Simulation summary

Task: estimate the scalar-relativistic MP2 result for the palladium–lanthanum neutral-atom pair in isolation (lowest-energy spin-unrestricted solution found) (remark: unlike r2SCAN's).
Answer: number of excess majority-spin electrons at a distance of 0.7 Å 1